Computed values

Q: What does rev-vdW-DF2 give for delta′-NbN [P63/mmc, No. 194]?
A: The calculated VBM–CBM gap is 0.00 eV.
Experiment gives NbN (δ, cubic, Fm-3m) a band gap of 0 eV (a metal, no gap).

Q: What does r²SCAN give for HfWSi [Pnma, No. 62]?
A: The calculated VBM–CBM gap is 0.00 eV.

Q: What does HSE give for Mo4IrRhCo2 [P4/mmm] (1 + 1 superlattice)?
A: The calculated VBM–CBM gap is 0.00 eV.

Task: estimate the HSE result for Cs2PtH2 [I4/mmm].
Answer: calculated VBM–CBM gap 2.29 eV

Q: What does HSE give for ordered Sr0.5Ca0.5AgAs0.5P0.5 [P-3m1, No. 164] (superlattice period 2 + 2)?
A: The calculated VBM–CBM gap is 0.59 eV.

Task: estimate the r2SCAN+D3(BJ) result for SnPbO2 [P21/m, No. 11] (superlattice period 2 + 2).
Answer: calculated VBM–CBM gap 0.73 eV

Q: What does r²SCAN give for NbCoSi [Pnma, No. 62]?
A: The calculated VBM–CBM gap is 0.00 eV.

Q: What does GGA-PBEsol give for Sc2NiPd [P4/mmm, No. 123] (superlattice period 4 + 4)?
A: The calculated VBM–CBM gap is 0.00 eV.

Task: estimate the HSE result for CuRuAl2 [P4/mmm, No. 123] (superlattice period 2 + 2).
Answer: calculated VBM–CBM gap 0.00 eV

Task: estimate the r²SCAN result for CaIrPtGe2 [P4/nmm, No. 129].
Answer: calculated VBM–CBM gap 0.00 eV

Task: estimate the HSE result for NiAs-type MgTe.
Answer: calculated VBM–CBM gap 1.50 eV
Measurements on MgTe (phase not stated) find a band gap of 3.49 eV.

Q: What does HISS give for Cu3FeSe4 [P-43m, No. 215]?
A: The calculated VBM–CBM gap is 0.00 eV.